Computed values

PBEsol ΔSCF on HSE06 geometries predicts that an O atom (bonded to 1 Al at 1.77 Å, 1 Hf at 2.10 Å and 1 Zr at 2.10 Å; 4.8 Å from the defect's centre; 0.1 Å into the orthorhombic Hf0.5Zr0.5O2 from the interface) at interstitial O (charge -2; 3.4 Å into the amorphous Al2O3 from the interface) in a stack of orthorhombic Hf0.5Zr0.5O2(100) on amorphous Al2O3 (remark: atoms' shifts narrowly missed their lab check; one small model of the interface; the alloy is an ordered stand-in; includes a wider rearrangement of the stack; a lower structure may be missing) has a core-level O 1s binding-energy shift (relative to the mean line inside the orthorhombic Hf0.5Zr0.5O2 without the defect) of -0.29 eV, an initial-state part of the O 1s shift (relative to the mean line inside the orthorhombic Hf0.5Zr0.5O2 without the defect) of -0.73 eV and a final-state (screening) part of the O 1s shift (relative to the mean line inside the orthorhombic Hf0.5Zr0.5O2 without the defect) of 0.44 eV.